Q: What does HSE06 give for TaCu3Te4 (space group P-43m)?
A: The computed least direct gap is 2.28 eV.

Q: What does HSE06 give for W3La2O12 (space group C2/c)?
A: The computed least direct gap is 5.47 eV, the density is 6.50 g/cm³ and the energy above competing phases is -19 meV/atom.
Experimentally, it has a density of 6570 kg/m³.